DFT results

CdI2-type hafnium(IV) selenide was studied in PBE+D3(BJ), where its volume equals 24.2 Å³ per atom. In3GaP4 [P-43m, #215] was studied in PBE, where its volume equals 25.0 Å³ per atom.